Calculated properties

Task: estimate the r2SCAN+rVV10 result for CH2F2 adsorbed on bare monoclinic ZrO2(-111) (coverage 0.75 per nm², intact).
Answer: shortest bond length between an F atom of the adsorbate and an Zr atom of the surface 2.51 Å, largest change in d(C–F) from the free to the adsorbed molecule 0.026 Å and largest change in d(C–H) from the free to the adsorbed molecule -0.005 Å